ordered Hf0.25Zr0.75CoNiZn (P-43m)
functional: hybrid DFT (HSE06)
remark: doubtful: it includes the strain energy of another functional's geometry
energy of mixing ΔE_mix (reference states: ZrCoNiZn and HfCoNiZn, both in space group F-43m): 0.192 meV/atom